r2SCAN run on aluminum scandium gallium nitride Al2ScGaN4 in Cm finished: calculated energy band gap = 2.4 eV